{"compound": "reaction Ni(CH2CHCH2)Cp(g) + 3 Al(CH3)3(g) → NiAl(s) + Al(CH3)2Cp(g) + Al(CH2CHCH2)(CH3)2(g) + 5 CH3(g)", "method": "optB88-vdW//rev-vdW-DF2", "remark": "this method missed its lab check, putting depositions too far uphill", "electronic reaction energy [eV]": 6.72, "reaction free energy with each gas at 1 bar (200 °C) [eV]": 4.45, "reaction free energy with each gas at 1 bar (300 °C) [eV]": 4.05, "reaction free energy with each gas at 1 bar (400 °C) [eV]": 3.66}
{"compound": "reaction Hf(CH3)2Cp2(g) + 3 H2(g) + 2 SiH4(g) → HfSi2(s) + 9/2 C2H4(g) + 3 CH4(g)", "method": "r2SCAN+rVV10//rev-vdW-DF2", "remark": "this method missed its lab check, putting depositions too far uphill", "electronic reaction energy [eV]": -2.56, "reaction free energy with each gas at 1 bar (200 °C) [eV]": -3.10, "reaction free energy with each gas at 1 bar (300 °C) [eV]": -3.39, "reaction free energy with each gas at 1 bar (400 °C) [eV]": -3.66}
{"compound": "gas–solid reaction WOF₄(g) + 2 Al(CH₃)₃(g) → W(s) + 2 Al(CH₃)F₂(g) + CO(g) + 3 CH₄(g), written per WOF₄ molecule", "method": "optB88-vdW//rev-vdW-DF2", "remark": "this method missed its lab check, putting depositions too far uphill", "electronic reaction energy [eV]": -3.19, "reaction free energy with each gas at 1 bar (200 °C) [eV]": -4.86, "reaction free energy with each gas at 1 bar (300 °C) [eV]": -5.20, "reaction free energy with each gas at 1 bar (400 °C) [eV]": -5.53}
{"compound": "reaction Ru(hfac)2(CO)2(g) + 12 O3(g) + 5 H2(g) → Ru(s) + 6 CO2(g) + 6 CO(g) + 12 O2(g) + 12 HF(g)", "system": "hfac: hexafluoroacetylacetonate", "method": "r2SCAN+rVV10//rev-vdW-DF2", "remark": "this method missed its lab check, putting depositions too far uphill", "electronic reaction energy [eV]": -44.12, "reaction free energy with each gas at 1 bar (200 °C) [eV]": -57.45, "reaction free energy with each gas at 1 bar (300 °C) [eV]": -60.26, "reaction free energy with each gas at 1 bar (400 °C) [eV]": -63.03}
{"compound": "reaction NiCp2(g) + 5 AlH3(N(CH3)3)(g) → NiAl3(s) + 2 AlCp(g) + 5 N(CH3)3(g) + 15/2 H2(g)", "method": "rev-vdW-DF2", "remark": "this method missed its lab check, putting depositions too far uphill", "electronic reaction energy [eV]": -1.04, "reaction free energy with each gas at 1 bar (200 °C) [eV]": -6.28, "reaction free energy with each gas at 1 bar (300 °C) [eV]": -7.29, "reaction free energy with each gas at 1 bar (400 °C) [eV]": -8.31}
{"compound": "reaction Ti(N(CH3)2)4(g) + 6 Al(CH3)2Cl(g) + 5/2 H2(g) → Al3Ti(s) + 3 Al(CH3)Cl2(g) + 4 CH3NCH2(g) + 9 CH4(g)", "method": "r2SCAN+rVV10//rev-vdW-DF2", "remark": "this method missed its lab check, putting depositions too far uphill", "electronic reaction energy [eV]": -0.47, "reaction free energy with each gas at 1 bar (200 °C) [eV]": -3.60, "reaction free energy with each gas at 1 bar (300 °C) [eV]": -4.27, "reaction free energy with each gas at 1 bar (400 °C) [eV]": -4.91}
{"compound": "reaction 2 Co(iPr-amd)2(g) + SiHCl3(g) + H2(g) → Co2Si(s) + 3 HiPr-amd(g) + CH3CH(CH3)NCCH2(g) + CH3CN(g) + 1/2 C2H4(g) + 3 HCl(g)", "system": "HiPr-amd: N,N'-diisopropylacetamidine, iPr-amd: N,N'-diisopropylacetamidinate", "method": "optB88-vdW//rev-vdW-DF2", "remark": "this method missed its lab check, putting depositions too far uphill", "electronic reaction energy [eV]": 1.85, "reaction free energy with each gas at 1 bar (200 °C) [eV]": -2.20, "reaction free energy with each gas at 1 bar (300 °C) [eV]": -2.99, "reaction free energy with each gas at 1 bar (400 °C) [eV]": -3.77}
{"compound": "reaction Cu(dmap)2(g) + 2 [Al(CH3)2Cl]2(g) → Cu(s) + 2 Al(dmap)(CH3)2(g) + 2 Al(CH3)Cl2(g) + 2 CH3(g)", "system": "dmap: 1-dimethylamino-2-propoxide", "method": "optB88-vdW//rev-vdW-DF2", "remark": "this method missed its lab check, putting depositions too far uphill", "electronic reaction energy [eV]": 1.73, "reaction free energy with each gas at 1 bar (200 °C) [eV]": -0.72, "reaction free energy with each gas at 1 bar (300 °C) [eV]": -1.17, "reaction free energy with each gas at 1 bar (400 °C) [eV]": -1.62}
{"compound": "the reaction Ni(dmap)2(g) + 2 SiH(CH3)3(g) → Ni(s) + 2 Si(CH3)3(OCH(CH2N(CH3)2)(CH3))(g) + H2(g)", "system": "dmap: 1-dimethylamino-2-propoxide", "method": "r2SCAN+rVV10//rev-vdW-DF2", "remark": "this method missed its lab check, putting depositions too far uphill", "electronic reaction energy [eV]": -2.30, "reaction free energy with each gas at 1 bar (200 °C) [eV]": -2.44, "reaction free energy with each gas at 1 bar (300 °C) [eV]": -2.46, "reaction free energy with each gas at 1 bar (400 °C) [eV]": -2.49}
{"compound": "reaction Mo(CH2CHCHCH2)3(g) + 2 (CH3)3CNH2(g) → Mo(s) + 2 CH3C(CH2)CH3(g) + 4 CH3CHCH2(g) + N2(g)", "method": "rev-vdW-DF2", "remark": "this method missed its lab check, putting depositions too far uphill", "electronic reaction energy [eV]": 0.48, "reaction free energy with each gas at 1 bar (200 °C) [eV]": -3.53, "reaction free energy with each gas at 1 bar (300 °C) [eV]": -4.29, "reaction free energy with each gas at 1 bar (400 °C) [eV]": -5.05}
{"compound": "the reaction Sc(MeCp)3(g) + 3 SiH2I2(g) → ScSi(s) + 3 cyclo[C(CH2)CHCHCHCH](g) + 2 SiHI3(g) + 7/2 H2(g)", "method": "RPBE//rev-vdW-DF2", "remark": "this method missed its lab check, putting depositions too far uphill", "electronic reaction energy [eV]": 4.53, "reaction free energy with each gas at 1 bar (200 °C) [eV]": 1.19, "reaction free energy with each gas at 1 bar (300 °C) [eV]": 0.61, "reaction free energy with each gas at 1 bar (400 °C) [eV]": 0.02}
{"compound": "ZrSi₂(s) formation via ZrCl₄(g) + 2 SiH₄(g) → ZrSi₂(s) + 2 H₂(g) + 4 HCl(g)", "method": "optB88-vdW//rev-vdW-DF2", "remark": "this method missed its lab check, putting depositions too far uphill", "electronic reaction energy [eV]": 3.66, "reaction free energy with each gas at 1 bar (200 °C) [eV]": 1.99, "reaction free energy with each gas at 1 bar (300 °C) [eV]": 1.66, "reaction free energy with each gas at 1 bar (400 °C) [eV]": 1.33}
{"compound": "reaction 2 Mo(CO)6(g) + 3/2 (CH3)2NNH2(g) → Mo2N(s) + 3/2 HN(CH3)2(g) + 12 CO(g) + 1/2 NH3(g)", "method": "r2SCAN+rVV10//rev-vdW-DF2", "remark": "this method missed its lab check, putting depositions too far uphill", "electronic reaction energy [eV]": 7.95, "reaction free energy with each gas at 1 bar (200 °C) [eV]": -0.04, "reaction free energy with each gas at 1 bar (300 °C) [eV]": -1.56, "reaction free energy with each gas at 1 bar (400 °C) [eV]": -3.05}
{"compound": "reaction Ti(N(CH3)2)4(g) + 1/2 Si2H6(g) → TiSi(s) + 4 CH3NCH2(g) + 7/2 H2(g)", "method": "r2SCAN+rVV10//rev-vdW-DF2", "remark": "this method missed its lab check, putting depositions too far uphill", "electronic reaction energy [eV]": 5.39, "reaction free energy with each gas at 1 bar (200 °C) [eV]": 0.86, "reaction free energy with each gas at 1 bar (300 °C) [eV]": 0.07, "reaction free energy with each gas at 1 bar (400 °C) [eV]": -0.73}
{"compound": "reaction TiCpCl3(g) + 7/6 Si3H8(g) → TiSi2(s) + 3/2 SiCl2(g) + 5/2 C2H2(g) + 14/3 H2(g)", "method": "r2SCAN+rVV10//rev-vdW-DF2", "remark": "this method missed its lab check, putting depositions too far uphill", "electronic reaction energy [eV]": 8.58, "reaction free energy with each gas at 1 bar (200 °C) [eV]": 4.08, "reaction free energy with each gas at 1 bar (300 °C) [eV]": 3.26, "reaction free energy with each gas at 1 bar (400 °C) [eV]": 2.42}
{"compound": "reaction CoCp2(g) + CH3CH2OH(g) → Co(s) + 2 CpH(g) + CH3CHO(g)", "method": "r2SCAN+rVV10//rev-vdW-DF2", "remark": "this method missed its lab check, putting depositions too far uphill", "electronic reaction energy [eV]": 0.76, "reaction free energy with each gas at 1 bar (200 °C) [eV]": -0.14, "reaction free energy with each gas at 1 bar (300 °C) [eV]": -0.30, "reaction free energy with each gas at 1 bar (400 °C) [eV]": -0.46}
{"compound": "deposition of solid Pt from gaseous Pt(PF₃)₄ and H₂O₂ by Pt(PF₃)₄ + 4 H₂O₂ → Pt + 4 POF₃ + 4 H₂O, with all other species gaseous", "method": "optB88-vdW//rev-vdW-DF2", "remark": "this method missed its lab check, putting depositions too far uphill", "electronic reaction energy [eV]": -13.48, "reaction free energy with each gas at 1 bar (200 °C) [eV]": -15.40, "reaction free energy with each gas at 1 bar (300 °C) [eV]": -15.77, "reaction free energy with each gas at 1 bar (400 °C) [eV]": -16.12}
{"compound": "MoSi₂(s) formation via Mo(PF₃)₆(g) + 4 Si₂Cl₆(g) → MoSi₂(s) + 6 SiCl₄(g) + 6 PF₃(g)", "method": "optB88-vdW//rev-vdW-DF2", "remark": "this method missed its lab check, putting depositions too far uphill", "electronic reaction energy [eV]": 1.88, "reaction free energy with each gas at 1 bar (200 °C) [eV]": -3.59, "reaction free energy with each gas at 1 bar (300 °C) [eV]": -4.61, "reaction free energy with each gas at 1 bar (400 °C) [eV]": -5.60}
{"compound": "reaction 5 MoO2Br2(g) + 18 SiH3N(CH3)2(g) → Mo5Si3(s) + 18 CH3NCH2(g) + 5 SiBr2(g) + 10 SiO(g) + 36 H2(g)", "method": "RPBE//rev-vdW-DF2", "remark": "this method missed its lab check, putting depositions too far uphill", "electronic reaction energy [eV]": 35.59, "reaction free energy with each gas at 1 bar (200 °C) [eV]": 2.43, "reaction free energy with each gas at 1 bar (300 °C) [eV]": -3.48, "reaction free energy with each gas at 1 bar (400 °C) [eV]": -9.44}
{"compound": "the reaction Rh(CH2CHCH2)(CO)2(g) + 21/4 O2(g) → Rh(s) + 5 CO2(g) + 5/2 H2O(g)", "method": "r2SCAN+rVV10//rev-vdW-DF2", "remark": "this method missed its lab check, putting depositions too far uphill", "electronic reaction energy [eV]": -23.07, "reaction free energy with each gas at 1 bar (200 °C) [eV]": -23.30, "reaction free energy with each gas at 1 bar (300 °C) [eV]": -23.39, "reaction free energy with each gas at 1 bar (400 °C) [eV]": -23.47}
{"compound": "reaction 2 Ni(iPr-amd)2(g) + SiCl4(g) + 8 H2(g) → Ni2Si(s) + 4 CH3CH(CH3)NCHCH3(g) + 4 CH3CHCH2(g) + 4 HCl(g) + 4 NH3(g)", "system": "iPr-amd: N,N'-diisopropylacetamidinate", "method": "RPBE//rev-vdW-DF2", "remark": "this method missed its lab check, putting depositions too far uphill", "electronic reaction energy [eV]": -2.78, "reaction free energy with each gas at 1 bar (200 °C) [eV]": -7.77, "reaction free energy with each gas at 1 bar (300 °C) [eV]": -8.90, "reaction free energy with each gas at 1 bar (400 °C) [eV]": -10.00}
{"compound": "reaction 5 Ni(Me-amd)2(g) + 7/2 Al(CH3)3(g) → Ni5Al3(s) + 1/2 Al(Me-amd)(CH3)2(g) + 19/2 CH3CHNCH3(g) + 19/2 HCN(g) + 19/2 CH4(g)", "system": "Me-amd: N,N'-dimethylacetamidinate", "method": "rev-vdW-DF2", "remark": "this method missed its lab check, putting depositions too far uphill", "electronic reaction energy [eV]": 1.86, "reaction free energy with each gas at 1 bar (200 °C) [eV]": -13.00, "reaction free energy with each gas at 1 bar (300 °C) [eV]": -15.79, "reaction free energy with each gas at 1 bar (400 °C) [eV]": -18.54}
{"compound": "the reaction HfCpCl3(g) + SiH4(g) → HfSi(s) + CpH(g) + 3 HCl(g)", "method": "r2SCAN+rVV10//rev-vdW-DF2", "remark": "this method missed its lab check, putting depositions too far uphill", "electronic reaction energy [eV]": 4.02, "reaction free energy with each gas at 1 bar (200 °C) [eV]": 2.82, "reaction free energy with each gas at 1 bar (300 °C) [eV]": 2.57, "reaction free energy with each gas at 1 bar (400 °C) [eV]": 2.33}
{"compound": "reaction Mo5Si3(s) + MoCl4(g) → 2 Mo3Si(s) + SiCl4(g)", "method": "r2SCAN+rVV10//rev-vdW-DF2", "remark": "this method missed its lab check, putting depositions too far uphill", "electronic reaction energy [eV]": -1.75, "reaction free energy with each gas at 1 bar (200 °C) [eV]": -1.51, "reaction free energy with each gas at 1 bar (300 °C) [eV]": -1.46, "reaction free energy with each gas at 1 bar (400 °C) [eV]": -1.41}